{"compound": "Li2KF3", "space_group": "Immm", "method": "r2SCAN", "crystallographic density D_x [g/cm³]": 2.676, "mean NN distance [Å]": 2.025, "unit-cell edge length a [Å]": 3.464, "cell length b [Å]": 4.012, "unit cell dimension c [Å]": 9.823, "K-site bond length averaged over the 22 nearest neighbours [Å]": 3.061}
{"compound": "Cd4SSe2Te", "space_group": "P-4m2", "system": "under 2 GPa", "method": "r2SCAN", "remark": "without LO-TO splitting", "highest-frequency Γ mode without LO–TO splitting [cm-1]": 264}
{"compound": "Zn2CdBeTe4", "space_group": "R3m", "method": "HSE06", "computed smallest valence-to-conduction band gap at the same k-point [eV]": 2.037, "m_h* (harmonic average over directions) [mₑ]": 0.315}
{"compound": "Sc2InGaN4", "space_group": "P3m1", "method": "MACE-MPA-0+D3(BJ) (machine-learned potential)", "volume per atom [A^3/atom]": 13.8}
{"compound": "In2CdSe2Te2", "space_group": "C2", "method": "PET-MAD-S 1.6 (machine-learned potential)", "θ_D from the mean sound velocity [K]": 166.7}
{"compound": "Zr4CB3", "space_group": "P2/m", "method": "PBEsol", "bulk modulus B [GPa]": 184}
{"compound": "Cs2SeN2", "space_group": "R-3m", "method": "DD-r²SCANH", "computed E_gap [eV]": 2.52}
{"compound": "FeCo2Pb", "space_group": "Fm-3m", "method": "r²SCAN+rVV10", "net spin moment [μB/atom]": 1.50}
{"compound": "OsSi2", "space_group": "P4/mmm", "method": "HSE06", "c33 [GPa]": 488.2, "c44 [GPa]": 79.49, "isotropic Poisson ratio (VRH)": 0.273, "longitudinal sound velocity v_l (polycrystalline) [km s⁻¹]": 6.203, "transverse elastic wave velocity in the polycrystal [km s⁻¹]": 3.465, "θ_D from the mean sound velocity [K]": 471.2}
{"compound": "ZnCa4O5", "space_group": "I4", "method": "MACE-MPA-0+D3(BJ) (machine-learned potential)", "bulk modulus B [GPa]": 111}
{"compound": "VF2Cl2", "space_group": "P2/c", "method": "HSE06+D3(BJ)", "net spin moment [μB/atom]": 0.20}
{"compound": "NiPtZr2Ge2", "space_group": "P-4m2", "method": "PBEsol", "volume per atom [A^3/atom]": 17.9}